Calculated properties

gas-phase ion-pair formation e⁻ + HfCpF3 → HfF3⁺ + Cp⁻ + e⁻ / r2SCAN-D4//ωB97X-D3(BJ) (remark: not checked against measurements) / 0 K thermochemical threshold energy 10.55 eV
Ca5Ge3 (space group I4/mcm), r2SCAN structure / r2SCAN + Boltzmann transport with a constant mean free path (remark: this method missed its lab check; the structure isn't fully relaxed; its Fermi surface is small, so slight doping could change this greatly; the bands' parts of the mean Hall coefficient nearly cancel, so unequal scattering could change even its sign) / Hall carrier density at 295 K from the absolute value of the average Hall coefficient 0.596 ×10²² cm⁻³ / Hall mobility at 295 K divided by the mean free path in nm 0.596 cm²/(V s)
the aqueous equilibrium [Fe(H2O)6]³⁺ + NH2OH ⇌ [Fe(NH2OH)(H2O)5]³⁺ + H2O, ligand, in any protonation state: hydroxylamine / ωB97M-V/C-PCM//B3LYP-D4 with no outer waters (remark: the same calculation in ωB97M-V/SMD missed its lab check) / log10 K<sub>assoc</sub> at T = 25 °C 10.6
bare Ta(110) surface, ordered monolayer of the thiol C10H5F17S (R-SH → RS* + ½ H2, R = 1H,1H,2H,2H-perfluorodecyl), 3.26 molecules per nm², 1 per cell / BEEF-vdW on rev-vdW-DF2 geometries (remark: not checked against measurements) / energy change per molecule on reaction of the gas with the uncoated surface (negative if energy is released) -3.50 eV / WF of the uncoated surface 4.99 eV
low-density amorphous InGaZnO<sub>4</sub> (5.53 g/cm³), H atom (neighbours Ga at 1.58 Å (which has 3 O); nearest O at 2.50 and 2.59 Å) at an O vacancy holding one H (charge -1; as H on metal; the missing O was bonded to 1 In, 2 Ga and 1 Zn; nearest metals Ga at 1.8 Å, In at 2.5 Å, Ga at 2.5 Å, Zn at 2.7 Å and Zn at 2.9 Å) / HSE06 on r2SCAN geometries (remark: such values missed their lab check, which had only other elements; a learned potential made the glass; it may ionize in a larger cell; metals trap two of the electrons, and in HSE06 such forms are almost never as stable as charge +1; includes a lasting rearrangement of the glass) / ²H quadrupole coupling constant C_Q 0.071 MHz / quadrupolar asymmetry parameter η<sub>Q</sub> 0.18
a-SiO<sub>2</sub> (4.1 OH/nm²), tricarbonyl(cycloheptatriene)molybdenum adsorbed on a full inhibitor layer of bis(dimethylamino)dimethylsilane (bound by SiMe2(NMe2)2 + H* → SiC4H12N* + C2H7N; 2.1 per nm²), 1.45 nm² cell, gas at 10 Pa / transition-state theory on rev-vdW-DF2//r2SCAN+rVV10 (remark: not checked against measurements; one patch of a glass that a learned potential made; the slab has a lower form; with estimated vibrations) / log10 of the equilibrium site occupancy (fraction of sites) by the intact molecule at 250 °C, neglecting reactions -7.4
CuAu-ordered Ga<sub>0.5</sub>Al<sub>0.5</sub>As (space group P-4m2, #115), molybdenum interstitial, an ordered alloy, in the growth that favours it most, with chemical potentials relative to the elements of -0.13 eV for Mo / r2SCAN with HSE06 band edges (remark: a lower state may be missing; an unsure finite-size correction; not checked against measurements) / E<sub>f</sub>(q = +3, E<sub>F</sub> = E<sub>VBM</sub>) 2.23 eV
aqueous-phase silicon–nitrogen bond hydrolysis assisted by NH<sub>3</sub> in silicon nitride modeled as the Si(NHSiH<sub>3</sub>)<sub>3</sub>-NH<sub>2</sub> cluster, 3 further explicit waters, etchant at 1 mol/L, associative path / r2SCAN-D4/SMD//B3LYP-D4 (remark: this method missed its lab check) / reactant-complex free energy at 25 °C, referenced to the free reactants 17.2 kJ/mol / ΔG<sub>TS1</sub> referenced to the separate reactants (Si–O bond making and H transfer, T = 25 °C) 55.7 kJ/mol / Gibbs free energy of the first intermediate (adduct) relative to the separated reactants at 25 °C 54.3 kJ/mol / ΔG of TS2 vs. separated reactants (H transfer, 25 °C) 50.6 kJ/mol / second-intermediate free energy referenced to the free reactants (adduct, 25 °C) 4.7 kJ/mol / Gibbs free energy of the product complex relative to the separated reactants at 25 °C -35.1 kJ/mol